Simulation summary

Task: estimate the r²SCAN+rVV10 result for a-SnO2-Al2O3-In2O3-Ga2O3 (molar ratio 45:19.4:18.6:17.1) (remark: a learned potential made the glass; this method failed its lab check; its conductivities tend to be low).
Answer: thermal conductivity at 600 K from Allen-Feldman theory 0.979 W/mK

Task: estimate the r²SCAN+rVV10 result for a-Te72In20As8 (remark: a learned potential made the glass).
Answer: optical dielectric constant 15.8 and zero-frequency dielectric constant 32.8